Calculations on Cu5V (space group Cmmm, No. 65) with r2SCAN yield an electronic density of states near the Fermi level (within about 0.2 eV) of 0.516 states/eV per atom, a spin polarisation near the Fermi level of 16.75 % and a largest atomic spin magnetic moment of 2.085 μB.

Calculations on Mg2CoZn3 (space group R-3m) (+2.4% shear strain between [11-20] and [1-100]) with HISS (remark: doubtful: the cells may be in different spin or electronic states, so their differences needn't come from the stated change) yield an electronic density of states near the Fermi level (within about 0.2 eV) of 0.407 states/eV per atom, an E_strain of 0.834 meV per atom and a shear stress component of 1.090 GPa.

With PBEsol, we obtain for CoIrOs4Si2 (space group P-4m2, No. 115) an electronic density of states near the Fermi level (within about 0.2 eV) of 0.638 states/eV per atom, a Hill-averaged shear modulus GH of 115.6 GPa, a Hill-averaged Young's modulus of 311.6 GPa, an elastic tensor component C11 of 431.9 GPa, an elastic tensor component C12 of 321.4 GPa and an elastic tensor component C13 of 270.0 GPa.

With r2SCAN, we obtain for Zr2WHfSi4 (space group Pmm2, No. 25) (at the lattice parameters of HfWTi2Si4) an electronic density of states near the Fermi level (within about 0.2 eV) of 0.470 states/eV per atom.